We ran PBEsol on HfMoN2 [Pmmn] and found that its frequency of the lowest Γ-point optical mode (negative values denote imaginary frequencies) is -202.2 cm⁻¹.
We ran HSE06 on B2 S6 Sn1 Ti1 [R-3, rhombohedral] (ε_biax = +1% in the (0001) plane) and found that its frequency of the lowest Γ-point optical mode (negative values denote imaginary frequencies) is 18.07 cm⁻¹.
When PdTe2 (palladium ditelluride) [P-3m1, trigonal] (under uniaxial strain of +2% in the [11-20] direction, other dimensions fixed) is calculated with rev-vdW-DF2, the frequency of the lowest Γ-point optical mode (negative values denote imaginary frequencies) is 73.99 cm⁻¹.
When zinc aluminate spinel [Fd-3m, cubic] (ε_[111] = -1.5%, uniaxial) is calculated with r2SCAN+D3(BJ), the frequency of the lowest Γ-point optical mode (negative values denote imaginary frequencies) is 195.8 cm⁻¹, the average electronic part of the relative permittivity is 3.209, the directionally averaged long-wavelength refractive index is 1.791 and the linear birefringence (e-ray index minus o-ray index) is -0.010. Measurements on unstrained ZnAl2O4 (spinel, Fd-3m) find a refractive index of 1.782 (at 589 nm).
We ran BEEF-vdW on 3R-niobium diselenide (ε_biax = -1% in the (0001) plane) and found that its frequency of the lowest Γ-point optical mode (negative values denote imaginary frequencies) is 125.6 cm⁻¹.
When Ga1 Rh7 [Fm-3m, cubic] (ε_[001] = +1.6%, uniaxial) is calculated with PET-MAD-S 1.6 (machine-learned potential), the frequency of the lowest Γ-point optical mode (negative values denote imaginary frequencies) is 82.47 cm⁻¹.
When MgHg6Te7 [R3m] is calculated with BEEF-vdW, the frequency of the lowest Γ-point optical mode (negative values denote imaginary frequencies) is 11.58 cm⁻¹.
When Ba2 Cu1 F2 O2 [I4/mmm, tetragonal] (shear strain of +3.6% between the [110] and [001] directions) is calculated with HSE06, the frequency of the lowest Γ-point optical mode (negative values denote imaginary frequencies) is 81.48 cm⁻¹.